{"formula": "(110) cubic TaNiGa surface", "sg": "F-43m", "case": "TaNiGa-terminated, with TaNiGa beneath", "xc": "r2SCAN meta-GGA", "vacuum work function [eV]": 4.40}